| compound | symmetry | case | theory | result |
|---|---|---|---|---|
| cubic diamond (carbon) | - | magnesium–nitrogen complex (Mg_{C}–N_{C}), charge +1, spin 1, about C3v symmetry, nucleus: C with 4 C at 1.49 to 1.56 Å, 1.49 Å from the atom with the most spin, mean of 6 alike | HSE06 | isotropic ¹³C hyperfine coupling constant -6.89 MHz; b(¹³C) (where A∥ = a + 2b) 1.33 MHz; local spin population from Voronoi analysis 0.010 electrons; atomic s spin population ρs (PAW sphere) -0.002 electrons; Np↑ − Np↓ in the atom's PAW sphere 0.002 electrons |
| 4H-carborundum | #186 | vanadium-for-silicon substitution next to the carbon self-interstitial, 4H polytype, charge +2, spin 1/2, on the quasi-cubic site of Si, about Cs symmetry, nucleus: C with 1 C at 1.46 Å, 3 Si at 1.91 to 2.17 Å and 1 V at 2.13 Å, 2.13 Å from the atom with the most spin | HSE06 | isotropic ¹³C hyperfine coupling constant -9.45 MHz; b(¹³C) (where A∥ = a + 2b) 6.88 MHz; local spin population from Voronoi analysis 0.062 electrons; Np↑ − Np↓ in the atom's PAW sphere 0.025 electrons |